r2SCAN meta-GGA predicts that chalcopyrite silver gallium diselenide has a formation energy from the elements of -0.5 eV per atom. Measurements on it find a formation enthalpy of -0.6203 eV/atom (298 K, EMF).